Formula & Space group & Functional & Formation enthalpy [eV atom⁻¹] \\
\hline
rhombohedral As₂Ga₂In₃P₃ & #160 & r²SCAN+SOC & -0.38 \\